When ordered Ga0.5Al0.5Sb [R3m] is calculated with perturbation theory (r2SCAN), the electronic dielectric constant supplied to AMSET is 12.5.
When GeAsTe [Pnna] (temperature: 600, bands: hse06, carriers: electrons, doping: 19) is calculated with perturbation theory (r2SCAN), the electronic dielectric constant supplied to AMSET is 10.3.
When ordered Mg0.25Hg0.5Cd0.25Se [I-42m] is calculated with perturbation theory (r2SCAN), the electronic dielectric constant supplied to AMSET is 7.7.
We ran perturbation theory (r2SCAN) on In18O19 [Imm2] (temperature: 900, bands: hse06, carriers: electrons, doping: 19) and found that its electronic dielectric constant supplied to AMSET is 5.1.
When ZnCd2As6 [F222] (temperature: 900, bands: hse06, carriers: holes, doping: 19) is calculated with perturbation theory (r2SCAN), the electronic dielectric constant supplied to AMSET is 13.1.
When Ta2Au3Cu3Se8 [C222] is calculated with perturbation theory (r2SCAN), the electronic dielectric constant supplied to AMSET is 7.0.
We ran perturbation theory (r2SCAN) on CdSrO2 [R-3m] (temperature: 600, bands: hse06, carriers: holes, doping: 21) and found that its electronic dielectric constant supplied to AMSET is 4.3.
When AlCdSbSe [R3m] (temperature: 600, bands: hse06, carriers: holes, doping: 19) is calculated with perturbation theory (r2SCAN), the electronic dielectric constant supplied to AMSET is 8.2.
We ran perturbation theory (r2SCAN+U) on Cu2SO4 [Fddd] (temperature: 600, bands: hse06, carriers: holes, doping: 19) and found that its electronic dielectric constant supplied to AMSET is 3.4.
When Zn2GeAs2I2 [P-4m2] (temperature: 600, bands: hse06, carriers: electrons, doping: 19) is calculated with perturbation theory (r2SCAN), the electronic dielectric constant supplied to AMSET is 7.5.
We ran perturbation theory (r2SCAN) on B1 ScN and found that its electronic dielectric constant supplied to AMSET is 10.2.
We ran perturbation theory (r2SCAN) on Sn2Se3 [Pnma] (temperature: 600, bands: hse06, carriers: electrons, doping: 19) and found that its electronic dielectric constant supplied to AMSET is 11.7.
We ran perturbation theory (r2SCAN+U) on NiZnO3 [R-3] (temperature: 600, bands: hse06, carriers: electrons, doping: 21) and found that its electronic dielectric constant supplied to AMSET is 9.8.
When ordered Sn0.5Ge0.5Te [R3m] (temperature: 600, bands: hse06, carriers: electrons, doping: 19) is calculated with perturbation theory (r2SCAN), the electronic dielectric constant supplied to AMSET is 39.5.
When Tl3AlSi2Te6 [P-31c] (temperature: 600, bands: hse06, carriers: electrons, doping: 19) is calculated with perturbation theory (r2SCAN), the electronic dielectric constant supplied to AMSET is 10.6.
When Ni2Tl2O7 [C2] is calculated with perturbation theory (r2SCAN+U), the electronic dielectric constant supplied to AMSET is 7.1.
We ran perturbation theory (r2SCAN) on ordered Sn0.5Ge0.5Se [R3m] (temperature: 300, bands: hse06, carriers: holes, doping: 19) and found that its electronic dielectric constant supplied to AMSET is 28.5.
We ran perturbation theory (r2SCAN) on UBiBaKO7 [Imma] (temperature: 900, bands: hse06, carriers: electrons, doping: 19) and found that its electronic dielectric constant supplied to AMSET is 4.4.
We ran perturbation theory (r2SCAN) on LaPtSb [F-43m] (temperature: 900, bands: hse06, carriers: holes, doping: 19) and found that its electronic dielectric constant supplied to AMSET is 20.2.
When Sn3Au3Pt2Sc5Sb2 [Imm2] (temperature: 300, bands: hse06, carriers: holes, doping: 19) is calculated with perturbation theory (r2SCAN), the electronic dielectric constant supplied to AMSET is 17.6.
We ran perturbation theory (r2SCAN) on CuAgAsP3 [P21/c] (temperature: 600, bands: hse06, carriers: electrons, doping: 19) and found that its electronic dielectric constant supplied to AMSET is 15.7.
We ran perturbation theory (r2SCAN) on CuZnAuSiTe4 [I-4] (temperature: 600, bands: hse06, carriers: electrons, doping: 19) and found that its electronic dielectric constant supplied to AMSET is 12.4.
We ran perturbation theory (r2SCAN) on Hg2GeTe4 [I-4] (temperature: 600, bands: hse06, carriers: holes, doping: 19) and found that its electronic dielectric constant supplied to AMSET is 13.2.
When Cd2SrSb2 [P-3m1] (temperature: 600, bands: hse06, carriers: holes, doping: 19) is calculated with perturbation theory (r2SCAN), the electronic dielectric constant supplied to AMSET is 13.0.
When RuInGa2 [Pmn21] (temperature: 300, bands: hse06, carriers: holes, doping: 19) is calculated with perturbation theory (r2SCAN), the electronic dielectric constant supplied to AMSET is 19.0.
When Bi8Sn2CuIr4Co5Zr10 [P-4] (temperature: 900, bands: hse06, carriers: electrons, doping: 19) is calculated with perturbation theory (r2SCAN), the electronic dielectric constant supplied to AMSET is 19.0.
We ran perturbation theory (r2SCAN) on GeAsSe [Pnna] and found that its electronic dielectric constant supplied to AMSET is 8.7.
When Pb4CaSe5 [I4/m] (temperature: 600, bands: hse06, carriers: electrons, doping: 19) is calculated with perturbation theory (r2SCAN), the electronic dielectric constant supplied to AMSET is 13.2.
We ran perturbation theory (r2SCAN) on Li6Hf2Zr5TiNi8In6Pb2 [Cm] (temperature: 300, bands: hse06, carriers: electrons, doping: 19) and found that its electronic dielectric constant supplied to AMSET is 22.6.
We ran perturbation theory (r2SCAN) on Ga12CdK4Sb6P4 [I-43m] (temperature: 900, bands: hse06, carriers: electrons, doping: 19) and found that its electronic dielectric constant supplied to AMSET is 14.0.
We ran perturbation theory (r2SCAN) on AlSbTe [Pnma] (temperature: 600, bands: hse06, carriers: electrons, doping: 19) and found that its electronic dielectric constant supplied to AMSET is 9.5.
We ran perturbation theory (r2SCAN) on trigonal Mg3As2 (temperature: 900, bands: hse06, carriers: electrons, doping: 19) and found that its electronic dielectric constant supplied to AMSET is 8.9.